## FeGe4La2 (space group Amm2)
MACE-MPA-0 (machine-learned potential) results
lowest zone-center optical phonon frequency (negative if imaginary): 68.12 cm-1

## Ge2Pt3SiTi3 (space group Imm2)
MACE-MPA-0 (machine-learned potential) results
lowest zone-center optical phonon frequency (negative if imaginary): 93.13 cm-1

## Zr2GaC (space group R3m)
PBEsol results
lowest zone-center optical phonon frequency (negative if imaginary): 104.6 cm-1

## FeCoSi (space group P-62m)
PBEsol results
lowest zone-center optical phonon frequency (negative if imaginary): 157.7 cm-1

## Fe4MoTa (space group P-3m1)
PBEsol results
remark: doubtful
lowest zone-center optical phonon frequency (negative if imaginary): 91.57 cm-1

## FeCoHfSi2 (space group I-4m2)
PBEsol results
lowest zone-center optical phonon frequency (negative if imaginary): 130.6 cm-1

## Nb5Sn (space group Cmmm)
MACE-MPA-0 (machine-learned potential) results
lowest zone-center optical phonon frequency (negative if imaginary): 84.78 cm-1

## AuMgPdZn (space group F-43m)
PBEsol results
lowest zone-center optical phonon frequency (negative if imaginary): 96.74 cm-1